Simulation summary

Mn6N (C2/m, monoclinic), (131) surface plane by RPBE (remark: relaxed again to a b axis 10% shorter than its try's) -> H adsorption energy (RPBE) -0.54 eV
AlCo4Mn3 (I4/mmm, tetragonal), (001) surface plane by RPBE -> H adsorption energy (RPBE) -0.42 eV, S adsorption energy (RPBE) -2.565 eV, RPBE adsorption energy difference E_ads(H) − E_ads(S) 2.14 eV